{"formula": "Hf3Cr2Mn7", "sg": "C2/m", "case": "neutral Mn-on-Hf antisite (20-fold site), 36-atom cell", "xc": "DFT (PBEsol)", "remark": "doubtful", "density of states within about 0.4 eV of the Fermi level [states/eV per atom]": 1.262, "spin polarisation near the Fermi level [%]": 12.79, "net spin moment of the cell [μB]": 5.375, "largest spin moment on one atom [μB]": 3.349}
{"formula": "HfTaS2Se2", "sg": "P-3m1, #164", "case": "Te at the Se position (Te_Se), 1 in 8", "xc": "rev-vdW-DF2", "density of states within about 0.4 eV of the Fermi level [states/eV per atom]": 0.350}
{"formula": "La2PtCuGe4", "sg": "C2, #5", "case": "Zr at the La position (Zr_La) (next to 4 Cu, 10 Ge and 1 Pt), 1 in 8", "xc": "AM05", "density of states within about 0.4 eV of the Fermi level [states/eV per atom]": 0.354}
{"formula": "Au3Cu", "sg": "Pmmn", "case": "Ni substituting for Au (site 2 of 2), 1 in 24", "xc": "DFT (PBEsol)", "density of states within about 0.4 eV of the Fermi level [states/eV per atom]": 0.340}
{"formula": "Ba3Sr2Al5Sn", "sg": "P-6m2, #187", "case": "neutral Sn antisite on the Al site (Sn_Al) (4-fold site), 33-atom cell", "xc": "N12", "density of states within about 0.4 eV of the Fermi level [states/eV per atom]": 0.519}
{"formula": "Ni4Pt4Cu", "sg": "I4/mmm", "xc": "AM05", "density of states within about 0.4 eV of the Fermi level [states/eV per atom]": 1.518, "spin polarisation near the Fermi level [%]": -41.86, "largest spin moment on one atom [μB]": 0.667}
{"formula": "Sc3Pd2Ni", "sg": "P-3m1, #164", "xc": "r2SCAN+rVV10", "density of states within about 0.4 eV of the Fermi level [states/eV per atom]": 0.651}
{"formula": "Ti4GaGe7", "sg": "C2, #5", "xc": "r2SCAN meta-GGA", "density of states within about 0.4 eV of the Fermi level [states/eV per atom]": 0.272}
{"formula": "Ti8C2N3", "sg": "C2/m", "xc": "r2SCAN meta-GGA", "density of states within about 0.4 eV of the Fermi level [states/eV per atom]": 0.505}
{"formula": "La26As13Te12Br", "sg": "R3, #146", "xc": "HSE06 hybrid DFT", "density of states within about 0.4 eV of the Fermi level [states/eV per atom]": 0.446}
{"formula": "Hf2Zr2NbS10", "sg": "P-3m1, #164", "xc": "HSE06+D3(BJ)", "density of states within about 0.4 eV of the Fermi level [states/eV per atom]": 0.144}
{"formula": "Si7C5Ge2", "sg": "Imm2, #44", "case": "neutral Si vacancy defect (Vac_Si) (site 3 of 4), 28-atom cell", "xc": "r2SCAN+SOC", "density of states within about 0.4 eV of the Fermi level [states/eV per atom]": 0.141}
{"formula": "PdZnIn4", "sg": "P4/mmm, #123", "case": "Tl at the In position (Tl_In), 1 in 16", "xc": "DFT (PBEsol)", "density of states within about 0.4 eV of the Fermi level [states/eV per atom]": 0.337}
{"formula": "TaFe2Ni9", "sg": "P4/mmm, #123", "xc": "N12", "density of states within about 0.4 eV of the Fermi level [states/eV per atom]": 0.871, "spin polarisation near the Fermi level [%]": -50.50, "largest spin moment on one atom [μB]": 2.885}
{"formula": "NbMo5", "sg": "C2/m, #12", "xc": "DFT (PBEsol)", "density of states within about 0.4 eV of the Fermi level [states/eV per atom]": 0.589}
{"formula": "BaCo2Ga9", "sg": "P6/mmm, #191", "xc": "HISS", "density of states within about 0.4 eV of the Fermi level [states/eV per atom]": 0.135}
{"formula": "SrAu3Ag2", "sg": "P6/mmm, #191", "case": "neutral Au vacancy defect (Vac_Au), 36-atom cell", "xc": "r2SCAN+SOC", "density of states within about 0.4 eV of the Fermi level [states/eV per atom]": 0.351}
{"formula": "Nb2WS4Se2", "case": "sheet", "xc": "DFT-LDA", "density of states within about 0.4 eV of the Fermi level [states/eV per atom]": 0.629}
{"formula": "B1 InSe", "case": "Ca at the In position (Ca_In), 1 in 16", "xc": "HSE06 hybrid DFT", "density of states within about 0.4 eV of the Fermi level [states/eV per atom]": 0.370}
{"formula": "Ti4Ta4C7N", "sg": "C2/m, #12", "case": "close pair", "xc": "DFT (PBEsol)", "density of states within about 0.4 eV of the Fermi level [states/eV per atom]": 0.297}
{"formula": "Sr3Mg3Ga8", "sg": "C2/m, #12", "xc": "DFT-LDA", "density of states within about 0.4 eV of the Fermi level [states/eV per atom]": 0.316}
{"formula": "CaZn2Al2", "sg": "I4/mmm, #139", "xc": "HSE06 hybrid DFT", "density of states within about 0.4 eV of the Fermi level [states/eV per atom]": 0.300}
{"formula": "Mg2Pt3Si", "sg": "R-3m, #166", "xc": "LDA (VWN)", "density of states within about 0.4 eV of the Fermi level [states/eV per atom]": 0.261}
{"formula": "TaNbMoCr", "sg": "F-43m", "case": "Ag substituting for Mo, 1 in 8", "xc": "r2SCAN meta-GGA", "density of states within about 0.4 eV of the Fermi level [states/eV per atom]": 0.856}